DFT results

Cd1 Hg4 Mg2 Te7 (Cm), neutral tellurium monovacancy (VTe) (site 7 of 7), 42 atoms per supercell, pure elements as reference by hybrid DFT (HSE06) (remark: doubtful: it includes the strain energy of another functional's geometry) → formation energy 3.66 eV